Calculated properties

cubic C1 Fe3 Zn1 (Pm-3m), (001) plane strained biaxially by +1.6%, remaining dimensions unchanged; LDA; magnetic moment per atom: 0.83 μB per atom
orthorhombic O6 Sb2 W1 (Aea2), biaxial ε∥ = -2%, (010) plane; PET-OMat-S (machine-learned potential) (remark: doubtful: it relaxed to a cell whose proportions differ from the given one's by over 8%); elastic strain energy: 6.196 meV/atom; average in-plane stress (tensile positive): -3.570 GPa
rhombohedral Al6 As2 C3 (R-3m); MACE-MPA-0 (machine-learned potential); elastic constant C44: 28.98 GPa
pyrolusite (MnO2), [001] axis strained uniaxially by +2%; revPBE; magnetic moment per atom: 0.00 μB per atom
CSi5 (I-4m2); GFN1-xTB (tight binding); bulk modulus K: 114 GPa
monoclinic Bi2 Ge1 S2 Te2 (Cm); r²SCAN; density: 6.069 g/cm^3; mean nearest-neighbor separation: 2.626 Å; lattice parameter a: 13.59 Å; lattice parameter b: 5.928 Å; c: 12.08 Å; conventional-cell β: 114.4 deg
orthorhombic Al2 Co1 La1 (Cmmm), biaxial ε∥ = +3%, (001) plane; PBEsol; V/N: 20.0 Å^3/atom
tetragonal O6 Sn1 Sr2 Zr1 (I4/m), [001] axis strained uniaxially by -0.8%; rigid-ion Morse (force field); V/N: 13.7 Å^3/atom
monoclinic Hf1 Mo2 O8 Zr1 (P2/m); CHGNet 0.3.0+D3(BJ) (machine-learned potential); V/N: 10.7 Å^3/atom
InP (P63/mmc); PET-MAD-S 1.6 (machine-learned potential); energy relative to zinc blende: 363.7 meV/atom
CdZnS2 (P-4m2), -4.5% biaxial strain in the (001) plane, other dimensions held; PBE; elastic strain energy: 43.55 meV/atom; average in-plane stress (tensile positive): -7.102 GPa
LaYO3 (P3m1); PBEsol; calculated band gap Eg: 3.94 eV